{"formula": "BaAg6Sn2", "sg": "P4/mmm", "xc": "r2SCAN+rVV10", "shear modulus of elasticity [GPa]": 27, "Young's modulus (Y) [GPa]": 71}
{"formula": "Ta2NbS6", "sg": "C2/m", "xc": "r2SCAN+D4", "shear modulus of elasticity [GPa]": 24, "Young's modulus (Y) [GPa]": 61}
{"formula": "Ag4Cd3Sn", "sg": "Pmma", "xc": "r2SCAN", "shear modulus of elasticity [GPa]": 22, "Young's modulus (Y) [GPa]": 59}
{"formula": "ZrCoGa", "sg": "P-62m", "xc": "r2SCAN", "shear modulus of elasticity [GPa]": 73, "Young's modulus (Y) [GPa]": 186}